Simulation summary

Calculations on Pd6InBi11 (Cm) with r2SCAN yield a density of 11.11 g/cm³, an energy above competing phases of 43 meV/atom, a cohesive energy of 3.09 eV/atom and a states at Fermi level of 0.42 per eV per atom.
With r2SCAN, we obtain for Ag7Au11In2 (P-3m1) a density of 14.72 g/cm³, an energy above competing phases of 43 meV/atom, a cohesive energy of 3.20 eV/atom and a states at Fermi level of 0.29 per eV per atom.
With PBEsol, we obtain for CsY3Te4 (R-3m) a density of 5.80 g/cm³ and a states at Fermi level of 0.43 per eV per atom.
Calculations on Co6OsAl (P-6m2) with r2SCAN yield a density of 10.51 g/cm³, an energy above competing phases of 192 meV/atom, a cohesive energy of 4.95 eV/atom and a states at Fermi level of 0.93 per eV per atom.